[CHGNet 0.3.0 (machine-learned potential)] Ti2CaGeO6 [Fm-3m, No. 225], at p = 9 GPa: volume = 11.1 Å³/atom